Calculated properties

Calculations on an O vacancy in amorphous InGaZnO4 (cooled at 270 K/ps) (168-atom sample no. 2) with r2SCAN + transition-state theory (remark: a learned potential made the glass; not checked against measurements; corrected for the glass's own relaxation) yield a log10 defect diffusivity (cm²/s), 100 °C, EF at conduction band minimum, trapping at q = 0 of -18.9, a log10 defect diffusivity (cm²/s), 200 °C, EF at conduction band minimum, trapping at q = 0 of -15.1, a log10 defect diffusivity (cm²/s), 300 °C, EF at conduction band minimum, trapping at q = 0 of -12.5 and a log10 defect diffusivity (cm²/s), 400 °C, EF at conduction band minimum, trapping at q = 0 of -10.7.